First-principles data

When TaTiSiC$_3$ (P3m1) is calculated with r²SCAN, the lowest q = 0 optical phonon frequency ν$_{opt}$ (minus sign if imaginary) is 104.2 cm^-1.
We ran HISS on Zr$_2$BiSb (R3m) (ε = -2.25% along [0001], all other strain components zero) and found that its electronic density of states near the Fermi level (within about 0.2 eV) is 0.166 states/eV per atom and its average band velocity magnitude at E$_F$ is 3.286 10⁵ m/s.